Simulation summary

Crystal & Case & Method & Remark & Result \\
\hline
Si-I & substitutional C neighboring substitutional Au, charge -1, spin 1, about C3v symmetry, nucleus: Si with 3 Si at 2.35 Å and 1 Au at 2.47 Å, 2.47 Å from the atom with the most spin, mean of 3 alike & DD-PBE0 on HSE06 geometries & the isotropic part lacks core polarization & ²⁹Si Fermi contact term -82.7 MHz; A_dip(²⁹Si) (A∥ = A_iso + 2A_dip) -13.3 MHz \\
iPrOH adsorbed on amorphous Al2O3 with 7.2 OH per nm² & coverage 0.90 per nm², intact & r2SCAN+rVV10 & not checked against measurements; one small patch, and a learned potential made the glass; the surface is metastable, as it has a lower form & adsorbate binding energy Eb (more negative = stronger binding) -1.24 eV \\